Calculated properties

DFT (PBEsol) predicts that ordered Sn₁.₅Ge₁.₅N₄ (space group Pm, no. 6) (+2% biaxial strain in the (001) plane) has an energy difference ΔE with respect to the unstrained lattice of 6.311 meV per atom and a mean in-plane stress σ∥ (positive = tensile) of 3.615 GPa. DFT (PBEsol) gives Co1 Fe1 Mn1 Ni1 (space group Pmm2, no. 25) (+1.6% biaxial strain in the (001) plane, other dimensions held) (remark: doubtful) an energy difference ΔE with respect to the unstrained lattice of 9.990 meV per atom. WC gives cubic spinel CdIn₂O₄ (+1% uniaxial strain along [110]) an energy difference ΔE with respect to the unstrained lattice of 0.479 meV per atom and a uniaxial stress (+ tensile, − compressive) of 1.260 GPa. PET-OMat-S (machine-learned potential) gives Co1 Ni1 Si6 Ti1 (space group P3m1, no. 156) (+2% uniaxial strain along [11-20], other dimensions held) an energy difference ΔE with respect to the unstrained lattice of 3.655 meV per atom and a uniaxial stress (+ tensile, − compressive) of 4.083 GPa. r2SCAN meta-GGA gives ordered V₅Sn₁.₅Si₁.₅ (space group P6̄2m, no. 189) (-2.4% biaxial strain in the (10-10) plane) (remark: doubtful) an energy difference ΔE with respect to the unstrained lattice of 15.64 meV per atom. PBEsol+D3 predicts that zinc blende CdTe (space group F4̄3m, no. 216) (-1.5% biaxial strain in the (001) plane) has an energy difference ΔE with respect to the unstrained lattice of 2.060 meV per atom and a mean in-plane stress σ∥ (positive = tensile) of -0.637 GPa. MACE-MPA-0 (machine-learned potential) predicts that Ta2VMn (space group P2/m) (-1% biaxial strain in the (001) plane) has an energy difference ΔE with respect to the unstrained lattice of 3.108 meV per atom and a mean in-plane stress σ∥ (positive = tensile) of -3.268 GPa. MEAM (force field) predicts that Co1 Fe1 Mn1 (space group I4mm, no. 107) (+3.38% shear strain between [100] and [001]) has an energy difference ΔE with respect to the unstrained lattice of 3.147 meV per atom and a σ_shear of 2.552 GPa.